First-principles data

Calculations on a N dopant on an O site complexed with a Ti dopant on a Zr site in baddeleyite (zirconia) (q = +3, 3-coordinate O site, point group C1) with RPBE at r²SCAN's lattice yield a mean separation of the defect's nitrogen atom from 2 neighbouring oxygen atoms of 1.453 Å.
With PBEsol at r²SCAN's lattice, we obtain for a N dopant on an O site complexed with a Sr dopant on a Hf site in ordered Hf<sub>0.5</sub>Zr<sub>0.5</sub>O<sub>2</sub> in Pc (C1-symmetry defect of charge +2 at a 3-fold coordinated oxygen site, polar orthorhombic structure with alternating (001) layers of hafnium and zirconium) a mean separation of the defect's nitrogen atom from 2 neighbouring oxygen atoms of 1.348 Å.